{"formula": "ordered Mg0.4Cd0.6S", "sg": "R3m, No. 160", "case": "neutral vacant Mg site (site 1 of 2), 30-atom host supercell, chemical potentials taken from the elemental phases", "xc": "r²SCAN+rVV10", "formation energy E_f [eV]": 6.53}
{"formula": "dittmarite-type KH2NiPO5", "case": "(100) surface, film 11.0 angstroms in thickness", "xc": "LDA", "remark": "doubtful: it includes the strain energy of another functional's geometry", "surface energy σ [J m⁻²]": 0.58}
{"formula": "TaCrAlC", "sg": "P6_3mc, No. 186", "case": "(10-10) surface, film 10.3 angstroms in thickness", "xc": "PBEsol+DMFT", "maximum PM-phase persistent d-shell moment [μB]": 3.091, "largest instantaneous d-shell magnetic moment [μB]": 3.439}
{"formula": "Ti2Te3Se3", "sg": "Pm", "xc": "rev-vdW-DF2", "volume per atom [Å^3/atom]": 24.1}
{"formula": "Mg3Y3PtPd2", "sg": "P-62m", "xc": "PET-OMat-S (machine-learned potential)", "bulk elastic modulus [GPa]": 73}
{"formula": "Ba4Cu3O6Se", "sg": "Im-3m", "case": "neutral Se-on-Cu antisite, 28-atom cell", "xc": "r2SCAN", "mean outward relaxation of the nearest neighbours around the defect [Å]": 0.072, "maximum atomic displacement in the host lattice [Å]": 0.072}
{"formula": "Ga4Al2PAs5", "sg": "R3, No. 146", "case": "neutral Ga-on-P antisite, 48-atom supercell", "xc": "r²SCAN+rVV10", "remark": "doubtful: the moment doesn't fit the electron count, so bands are partly filled on this k-mesh", "net spin magnetisation per cell [μB]": 1.501, "highest spin moment of any atom [μB]": 0.171}
{"formula": "TiAu3Zn3", "sg": "R-3, No. 148", "xc": "HSE06", "mean density of states in a window of roughly ±0.4 eV centred on EF [states/eV per atom]": 0.240, "spin polarisation in the vicinity of the Fermi level [%]": 2.93, "highest spin moment of any atom [μB]": 0.972}
{"formula": "TaRu6Al5", "sg": "C2/m", "case": "Au substituting for Ru (next to 7 Al, 6 Ru and 1 Ta), 1 in 18", "xc": "r²SCAN+rVV10", "mean density of states in a window of roughly ±0.4 eV centred on EF [states/eV per atom]": 0.514}
{"formula": "Rb2MgHF3", "sg": "Immm, No. 71", "case": "(100) surface, film 10.1 angstroms in thickness", "xc": "HSE06", "calculated band-gap energy [eV]": 4.64}
{"formula": "Ti3Au5", "sg": "P4/mmm, No. 123", "case": "Nb-for-Ti substitution (next to 10 Au), 16.7% Nb doping", "xc": "r2SCAN", "lattice parameter a [Å]": 3.445, "length of lattice vector c [Å]": 11.53, "mean distance between the dopant and its 10 nearest neighbours [Å]": 2.839, "volumetric strain based on volume per atom [%]": 0.830}
{"formula": "LiNbO3-type ZnSnO3", "case": "Re-for-Sn substitution, 1 in every 8 substituted", "xc": "TASK", "net spin magnetisation per cell [μB]": 3, "highest spin moment of any atom [μB]": 2.721}
{"formula": "Ta5Mo4Fe", "sg": "P4/mmm", "case": "neutral Ta vacancy (site 1 of 3), 40-atom cell, from the pure elements", "xc": "PBEsol", "formation energy E_f [eV]": 4.92}
{"formula": "CaLa2Ni4Ga2", "sg": "C2/m", "xc": "PBEsol", "volume per atom [Å^3/atom]": 18.7}
{"formula": "Hf3MoRu2", "case": "(110) film, ≈11 Å thick, Ru → Fe substitution at the outermost Ru sites", "xc": "r2SCAN", "remark": "doubtful", "vacuum work function [eV]": 4.45}
{"formula": "Pb2SnSTe2", "sg": "P-3m1, No. 164", "xc": "revTPSS", "remark": "doubtful: it includes the strain energy of another functional's geometry", "E_form [eV per atom]": -0.41}